First-principles data

| Crystal | Space group | Case | Theory | Remark | Result |
|---|---|---|---|---|---|
| SrMnSi | P4/nmm | (100) surface, 3.9 Å film | DFT-PBEsol | - | γ<sub>surf</sub> 1.23 J/m^2 |
| trirutile-type nickel tantalate | - | point defect Cr<sub>Ni</sub>, 12.5% Cr doping | r²SCAN+rVV10 | - | net μ<sub>spin</sub> per cell 16 Bohr magnetons; maximum atom-resolved spin moment 2.559 Bohr magnetons |
| stannite Cu2HgGeS4 | I-42m | (100) surface, 13.6 Å film | r²SCAN+SOC | doubtful: it includes the strain energy of another functional's geometry | γ<sub>surf</sub> 0.73 J/m^2 |
| ordered InP<sub>0.5</sub>As<sub>0.5</sub> | Pmc2<sub>1</sub> | (010) surface, 7.3-Å-thick slab | DFT (r2SCAN) | - | ionization potential 5.11 eV |
| Rh<sub>5</sub>Pt | P4/mmm | (110) surface, 3.8-Å-thick slab | vdW-DF-cx | doubtful: it includes the strain energy of another functional's geometry | γ<sub>surf</sub> 2.97 J/m^2 |
| RuIrCo<sub>3</sub> | Imm2 | - | HISS | - | density of states within about 0.2 eV of the Fermi energy 0.359 states/eV per atom; spin polarization P close to the Fermi level -16.98 %; maximum atom-resolved spin moment 2.160 Bohr magnetons |
| MgPd<sub>2</sub>Ga | P4/mmm | neutral point defect Mg<sub>Pd</sub>, supercell size: 32 atoms | vdW-DF-C09 | - | density of states within about 0.4 eV of the Fermi energy 0.373 states/eV per atom |
| TiPSe | Immm | (100) surface, 10.0 Å film | hybrid DFT (HSE06) | - | theoretical band gap 0.00 eV |
| BaPt<sub>4</sub>In<sub>6</sub> | I-42m | (001) surface, 10.0-Å-thick slab | HISS | - | theoretical band gap 0.00 eV |
| Zn4SSe3 | P-43m | neutral Zn vacancy, 32-atom cell | HLE16 | - | theoretical maximum gap around the Fermi energy 2.632 eV; theoretical electronic gap between occupied and empty levels 0.000 eV |
| NaMg<sub>2</sub>InSe<sub>4</sub> | Ama2 | - | hybrid DFT (HSE06) | - | onset of the high-absorption region (α ≥ 10/μm) 3.557 eV; reflectivity at 589 nm 15.90 %; RI at 589 nm 2.326; Im(ñ) at 589 nm 0.014; RI at 193 nm 2.496; Im(ñ) at 193 nm 1.426 |
| La<sub>2</sub>H<sub>2</sub>Cl<sub>3</sub>I | P3m1 | point defect F<sub>Cl</sub> (site 2 of 3), substitution level 1/12 | r²SCAN+D4 | - | ΔE<sub>sub</sub> -1.62 eV |